Calculated properties

Compound; Symmetry; System; Functional; Remark; Surface energy σ [J/m²]
CaBi2O6; P-31m; (0001) surface; DFT (r2SCAN); -; 0.7
Li₆BiTaO₈; P2; (100) face; DFT (r2SCAN); -; 0.8
Cs₄ZnSe₄; P2₁/m; (001) face; r2SCAN+rVV10; -; 0.1
Tl₆SiCS₇; R3; (3-2-12) face; r2SCAN+rVV10; perhaps lowered by a distortion; 0.3
ZnCoP₂S₆; P2₁; (130) face; r2SCAN+rVV10; -; 0.4
Y2PdGa; P21/m; (10-2) surface; DFT (r2SCAN); -; 1.2
V2W; P-3m1; (21-30) surface; DFT (r2SCAN); -; 3.1
ScZrFeAl₃; R3m; (01-12) face; DFT (r2SCAN); -; 1.8
Ti₃SeS; P4/nmm; (001) face; r2SCAN+D4; -; 0.2
Sn3Sb2SeI4; R3m; (01-12) surface; r2SCAN+rVV10; -; 0.3
La₆Rh₅; P-31m; (10-10) face; DFT (r2SCAN); -; 1.0
Pb₆YTe₇; R-3; (3-2-12) face; r2SCAN+rVV10; -; 0.3
Cs₅Ba₄Nb₄O₁₆; Cmcm; (010) face; r2SCAN+rVV10; -; 0.1
RaPbS2; P21/c; (110) surface; DFT (r2SCAN); -; 0.3
CsPt₅Ga₈; P4/mbm; (001) face; RPBE; -; 0.1
PaOI3; C2/m; (001) surface; r2SCAN+rVV10; -; 0.1